hydroxylated monoclinic ZrO2(-111), with 4.5 bridging OH per nm², reaction O-H* + Hf(NMe2)4 → O-Hf(NMe2)3* + HNMe2 (Hf(NMe2)4 = tetrakis(dimethylamido)hafnium) at a full inhibitor layer of acetic acid (bound by AcOH + OH* → C2H3O2* + H2O; 4.5 per nm²), less one molecule per cell,, 1.33 nm² cell, gas at 10 Pa
functional: transition-state theory on HSE06-D3(BJ)//r2SCAN+rVV10
remark: not checked against measurements; from a constrained structure, not a true saddle; with estimated vibrations
log10 of the reverse rate constant in s⁻¹ (250 °C): 9.8
log10 of the reaction probability per collision (250 °C): -2.3

initially bare Si(100), with buckled dimers (p(2×2)), after adsorbing 1.7 Cl per nm², 1.18 nm² cell
functional: r2SCAN+rVV10
remark: this method missed its lab check on level shifts
shift of the vacuum level from the unmodified surface (against the potential deep in the slab): 0.24 eV

amorphous In-Ga-O with In:Ga = 1:1, O atom (bonded to 2 In and 1 Ga at 1.90 to 2.10 Å), pristine, quenched model 1
functional: r2SCAN with semicore states
remark: such values missed their lab check; a learned potential made the glass
quadrupole coupling C_Q of ¹⁷O: 5.27 MHz

rutile-type TiO2 with 1 Si substituted for Ti per 8 formula units, fully relaxed, space group C2/m
functional: DD-PBE0 on r2SCAN+rVV10 geometries
remark: not checked against measurements
calculated band gap: 3.14 eV

gas-phase dissociative electron attachment e⁻ + SiMe4 → SiMe3⁻ + CH3
functional: r2SCAN-D4//ωB97X-D3(BJ)
remark: not checked against measurements
thermochemical threshold energy at 0 K: 2.94 eV

clean W(110), ordered monolayer of the alkyne C20H38 (R-C≡CH → RCC* + ½ H2, R = octadecyl), 3.54 molecules/nm², 1 per cell
functional: r2SCAN+rVV10 on rev-vdW-DF2 geometries
remark: not checked against measurements
reaction energy per molecule (from the uncoated surface and the gas, negative if favourable): -5.62 eV
work function of the uncoated surface: 5.01 eV

3-hexyne adsorbed on hydroxylated α-Al2O3(0001), with 15.3 bridging OH per nm², not dissociated, surface concentration 0.73E14 cm-2
functional: r2SCAN+rVV10
net Bader charge on the adsorbate: 0.02 e
vacuum level shift on adsorption: 0.03 eV

the Al vacancy on Al/Cu-terminated C2/m CuAl(100), ideal cut, lowest-energy termination, cell with β = 125°
functional: PBEsol + transition-state theory with r2SCAN vibrations
remark: the same calculation in r2SCAN missed its lab check on pure metals' adatoms; its lowest form is Al vacancy plus Cu vacancy plus Cu adatom; this ideal face wouldn't be stable in equilibrium
log10 of the defect's own diffusion coefficient in cm²/s at 300 °C (across [0-10]): -17.2
log10 of the surface mass-transport diffusivity δD in cm³/s at 100 °C (across [0-10], stoichiometric crystal): -43.4
log10 of the surface mass-transport diffusivity δD in cm³/s at 300 °C (across [0-10], stoichiometric crystal): -30.9
log10 of the surface mass-transport diffusivity δD in cm³/s at 400 °C (across [0-10], stoichiometric crystal): -27.4